Crystal; Space group; Case; Method; Remark; Result
L10 RhTi; -; +1.5% shear strain between [100] and [001]; PBEsol; -; "density of states within about 0.2 eV of the Fermi energy 1.233 states/eV per atom; mean Fermi speed 3.511 10⁵ m/s; E(ε) − E(0) 0.500 meV atom⁻¹; tangential stress 0.790 GPa"
tetragonal PbCuAu2Se4; I-42m; -; rMS-RPBEl; -; density of states within about 0.2 eV of the Fermi energy 0.571 states/eV per atom
hexagonal Al3AuIn3Ge2; P-62m; -1.2% biaxial strain in the (10-10) plane; rev-vdW-DF2; doubtful; density of states within about 0.2 eV of the Fermi energy 0.361 states/eV per atom
PtNi3; I4/mmm; -; HSE06; -; "density of states within about 0.2 eV of the Fermi energy 0.430 states/eV per atom; DOS spin polarization near EF -54.44 %; largest on-site spin moment 1.150 Bohr magnetons"
trigonal Cu5NiRh4; P3m1; -; PBEsol; -; "density of states within about 0.2 eV of the Fermi energy 1.038 states/eV per atom; DOS spin polarization near EF -13.42 %; largest on-site spin moment 0.641 Bohr magnetons"
hexagonal SnPdGd; P-62m; -; HSE06; -; "density of states within about 0.2 eV of the Fermi energy 0.269 states/eV per atom; DOS spin polarization near EF 1.10 %; VRH shear modulus G 49.13 GPa; E_VRH 126.4 GPa; elastic modulus C11 162.1 GPa; elastic modulus C12 57.73 GPa"
PtRh4; I4/m; -; vdW-DF3-opt2; -; density of states within about 0.2 eV of the Fermi energy 1.463 states/eV per atom
monoclinic Ni5Ti; C2/m; -; r2SCAN; -; density of states within about 0.2 eV of the Fermi energy 1.017 states/eV per atom
rhombohedral ZnSnHg3Te5; R3m; -; r2SCAN; doubtful; density of states within about 0.2 eV of the Fermi energy 0.255 states/eV per atom
orthorhombic Co4Ir2MoTa; Cmmm; +0.75% uniaxial strain along [001]; PBEsol; -; "density of states within about 0.2 eV of the Fermi energy 0.795 states/eV per atom; DOS spin polarization near EF 10.60 %; largest on-site spin moment 0.220 Bohr magnetons; E(ε) − E(0) 0.654 meV atom⁻¹; uniaxial stress (+ tensile, − compressive) 2.382 GPa"
MgCu2-type Ni2Sc; -; +2% uniaxial strain along [001]; r2SCAN; -; "density of states within about 0.2 eV of the Fermi energy 0.689 states/eV per atom; E(ε) − E(0) 2.229 meV atom⁻¹; uniaxial stress (+ tensile, − compressive) 2.692 GPa"
orthorhombic Pt3Ta2; Immm; -; LDA; -; density of states within about 0.2 eV of the Fermi energy 0.536 states/eV per atom
hexagonal GaIrTi; P63/mmc; -; rSCAN; -; density of states within about 0.2 eV of the Fermi energy 0.555 states/eV per atom
monoclinic Sc4La2As2S; Cm; -; rMS-RPBEl; -; density of states within about 0.2 eV of the Fermi energy 0.898 states/eV per atom
tetragonal NiCo3Fe4; I4/mmm; -; BEEF-vdW; -; "density of states within about 0.2 eV of the Fermi energy 1.028 states/eV per atom; DOS spin polarization near EF -75.01 %; largest on-site spin moment 2.707 Bohr magnetons"
rhombohedral Cu4MgP2; R-3m; -; PBEsol; -; density of states within about 0.2 eV of the Fermi energy 0.156 states/eV per atom